Compound  Space group  Theory  Result
Ca-La-Ag compound CaLa2Ag  Immm  DFT-r2SCAN  zz component of the Ca electric-field-gradient tensor in its principal axis system 1.74 ×10²¹ V/m²; electric field gradient asymmetry η at the calcium nucleus 0.17; absolute value of the nuclear quadrupole coupling constant of calcium 1.72 MHz; highest NQR transition frequency for Ca 0.367 MHz; zz component of the La electric-field-gradient tensor in its principal axis system -18.6 ×10²¹ V/m²; electric field gradient asymmetry η at the lanthanum nucleus 0.23
yttrium titanium antimonide (YTiSb)  P4/nmm  DFT-r2SCAN  zz component of the Sb electric-field-gradient tensor in its principal axis system 2.89 ×10²¹ V/m²; electric field gradient asymmetry η at the antimony nucleus 0.42; absolute value of the nuclear quadrupole coupling constant of antimony 38.0 MHz; highest NQR transition frequency for Sb 11.0 MHz
thallium magnesium manganese chloride (Tl2MgMnCl6)  P21/c  r2SCAN+U+rVV10  zz component of the Mn electric-field-gradient tensor in its principal axis system 0.25 ×10²¹ V/m²; electric field gradient asymmetry η at the manganese nucleus 0.29; absolute value of the nuclear quadrupole coupling constant of manganese 2.02 MHz; highest NQR transition frequency for Mn 0.597 MHz
Ca2Zn3Ga4Ge  P-4m2  DFT-r2SCAN  zz component of the Ca electric-field-gradient tensor in its principal axis system 1.12 ×10²¹ V/m²; electric field gradient asymmetry η at the calcium nucleus 0.66; absolute value of the nuclear quadrupole coupling constant of calcium 1.10 MHz; highest NQR transition frequency for Ca 0.225 MHz; zz component of the Ge electric-field-gradient tensor in its principal axis system -5.89 ×10²¹ V/m²; electric field gradient asymmetry η at the germanium nucleus 0.00
Sr-Cu-In compound Sr12Cu6In  Im-3  DFT-r2SCAN  zz component of the Sr electric-field-gradient tensor in its principal axis system 2.84 ×10²¹ V/m²; electric field gradient asymmetry η at the strontium nucleus 0.59; absolute value of the nuclear quadrupole coupling constant of strontium 20.9 MHz; highest NQR transition frequency for Sr 3.38 MHz; zz component of the Cu electric-field-gradient tensor in its principal axis system 3.12 ×10²¹ V/m²; electric field gradient asymmetry η at the copper nucleus 0.24
Cr5Sb4  I4/m  DFT-r2SCAN  zz component of the Sb electric-field-gradient tensor in its principal axis system 8.56 ×10²¹ V/m²; electric field gradient asymmetry η at the antimony nucleus 0.15; absolute value of the nuclear quadrupole coupling constant of antimony 112 MHz; highest NQR transition frequency for Sb 33.6 MHz
K2AgGeBr6  P21/c  r2SCAN+rVV10  zz component of the Ge electric-field-gradient tensor in its principal axis system 0.49 ×10²¹ V/m²; electric field gradient asymmetry η at the germanium nucleus 0.65; absolute value of the nuclear quadrupole coupling constant of germanium 2.32 MHz; highest NQR transition frequency for Ge 0.373 MHz
La-Rh-Pd compound La2RhPd  P21/m  DFT-r2SCAN  zz component of the Rh electric-field-gradient tensor in its principal axis system -6.34 ×10²¹ V/m²; electric field gradient asymmetry η at the rhodium nucleus 0.47; zz component of the Pd electric-field-gradient tensor in its principal axis system 6.52 ×10²¹ V/m²; electric field gradient asymmetry η at the palladium nucleus 0.18; absolute value of the nuclear quadrupole coupling constant of palladium 104 MHz; highest NQR transition frequency for Pd 31.0 MHz
tantalum cobalt germanide (Ta2Co3Ge)  P63/mmc  DFT-r2SCAN  zz component of the Ta electric-field-gradient tensor in its principal axis system -6.45 ×10²¹ V/m²; electric field gradient asymmetry η at the tantalum nucleus 0.13; absolute value of the nuclear quadrupole coupling constant of tantalum 494 MHz; highest NQR transition frequency for Ta 106 MHz; zz component of the Co electric-field-gradient tensor in its principal axis system 1.37 ×10²¹ V/m²; electric field gradient asymmetry η at the cobalt nucleus 0.61
HfZr2NiCu2Al3  Amm2  DFT-r2SCAN  zz component of the Hf electric-field-gradient tensor in its principal axis system -17.2 ×10²¹ V/m²; electric field gradient asymmetry η at the hafnium nucleus 0.40; absolute value of the nuclear quadrupole coupling constant of hafnium 1401 MHz; highest NQR transition frequency for Hf 295 MHz; zz component of the Zr electric-field-gradient tensor in its principal axis system -7.10 ×10²¹ V/m²; electric field gradient asymmetry η at the zirconium nucleus 0.61
yttrium copper magnesium oxide (YCuMg14O16)  P4/mmm  DFT-r2SCAN  zz component of the Y electric-field-gradient tensor in its principal axis system -5.60 ×10²¹ V/m²; electric field gradient asymmetry η at the yttrium nucleus 0.00; zz component of the Cu electric-field-gradient tensor in its principal axis system -3.75 ×10²¹ V/m²; electric field gradient asymmetry η at the copper nucleus 0.00; absolute value of the nuclear quadrupole coupling constant of copper 19.9 MHz; highest NQR transition frequency for Cu 9.97 MHz
Fr6PoO6  R-3  r2SCAN+rVV10  zz component of the Fr electric-field-gradient tensor in its principal axis system -43.3 ×10²¹ V/m²; electric field gradient asymmetry η at the francium nucleus 0.50; zz component of the Po electric-field-gradient tensor in its principal axis system 0.46 ×10²¹ V/m²; electric field gradient asymmetry η at the polonium nucleus 0.00; zz component of the O electric-field-gradient tensor in its principal axis system 12.6 ×10²¹ V/m²; electric field gradient asymmetry η at the oxygen nucleus 0.01
infinite-layer SrFeO2  P4/mmm  r2SCAN+U  zz component of the O electric-field-gradient tensor in its principal axis system -5.35 ×10²¹ V/m²; electric field gradient asymmetry η at the oxygen nucleus 0.81; absolute value of the nuclear quadrupole coupling constant of oxygen 3.31 MHz; highest NQR transition frequency for O 0.905 MHz
Ca6PN2I3  C2/m  r2SCAN+rVV10  zz component of the P electric-field-gradient tensor in its principal axis system 1.23 ×10²¹ V/m²; electric field gradient asymmetry η at the phosphorus nucleus 0.07; zz component of the N electric-field-gradient tensor in its principal axis system 0.92 ×10²¹ V/m²; electric field gradient asymmetry η at the nitrogen nucleus 0.06; absolute value of the nuclear quadrupole coupling constant of nitrogen 0.457 MHz; highest NQR transition frequency for N 0.350 MHz
PdSn6Bi2  P-62m  r2SCAN+rVV10  zz component of the Pd electric-field-gradient tensor in its principal axis system -0.83 ×10²¹ V/m²; electric field gradient asymmetry η at the palladium nucleus 0.00; absolute value of the nuclear quadrupole coupling constant of palladium 13.2 MHz; highest NQR transition frequency for Pd 3.97 MHz; zz component of the Bi electric-field-gradient tensor in its principal axis system -27.3 ×10²¹ V/m²; electric field gradient asymmetry η at the bismuth nucleus 0.00
La-Zn-In compound La3Zn3In2  Cmcm  DFT-r2SCAN  zz component of the In electric-field-gradient tensor in its principal axis system 4.35 ×10²¹ V/m²; electric field gradient asymmetry η at the indium nucleus 0.44; absolute value of the nuclear quadrupole coupling constant of indium 81.2 MHz; highest NQR transition frequency for In 13.3 MHz